First-principles data

h-BN-type OZn (P63/mmc) | DFT-r2SCAN | E_form -1.6 eV/atom; vs experiment: OZn (hexagonal, P63mc): formation enthalpy -350.5 kJ/mol (298 K)
AgCaTe2 (P63/mmc) | DFT-r2SCAN | E_form -0.8 eV/atom
Au2O3SSe3 (P21/m) | HSE06+D3 | E_form -0.5 eV/atom
Al6TcO12 (R-3) | DFT-HSE06 | E_form -2.7 eV/atom
Ba10Ni5O17 (Immm) | DFT-r2SCAN | E_form -2.2 eV/atom
CaH2Ni2 (I4/mmm) | DFT-r2SCAN | E_form -0.2 eV/atom
SnGeO (R-3m) | r2SCAN+rVV10 | E_form -0.6 eV/atom
Ge3O12Sr3Y2 garnet | DFT-r2SCAN | E_form -2.9 eV/atom
Ge2N4Zr (Pnma) | DFT-r2SCAN | E_form -0.7 eV/atom
As2BaCaPt (C2/m) | DFT-r2SCAN | E_form -1.2 eV/atom
C13Sb2H2Br6 (P-1) | r2SCAN+rVV10 | E_form -0.2 eV/atom
CuO6Sc2Te (Pbcm) | r2SCAN+rVV10 | E_form -2.4 eV/atom
P5Ti2V3 (P-6m2) | r2SCAN+rVV10 | E_form -1.0 eV/atom
alpha-Cr2O4Sr | r2SCAN+U | E_form -2.7 eV/atom
Ba2S5W (Pnma) | DFT-r2SCAN | E_form -1.5 eV/atom
Ge2O5W (P-1) | DFT-r2SCAN | E_form -1.8 eV/atom